Q: What does GGA-PBEsol give for VNb3N4 (space group P-6m2) (on the lattice of VW3N4) (remark: doubtful)?
A: The e-ph resistivity at 300 K (I ∥ ab) is 24.83 uOhm cm, the phonon-limited resistivity along the c axis at 300 K is 35.86 uOhm cm, the λep is 0.104 and the mean free path of electrons at 300 K is 22.45 nm.

Task: estimate the PET-OMat-S+D3(BJ) (machine-learned potential) result for GaAlAs2 (space group P3m1, no. 156) (under an applied pressure of 8 GPa).
Answer: κl,avg (300 K) 26.19 W/m·K, 300 K lattice thermal conductivity (LTC) transverse to the c axis 26.96 W/m·K, κph ∥ c at 300 K 24.64 W/m·K and directionally averaged lattice thermal conductivity at 300 K without isotope scattering 26.48 W/m·K
In the lab, Al0.5Ga0.5As (alloy, F-43m) at ambient pressure shows a thermal conductivity of 11 W/(m K) (alloy).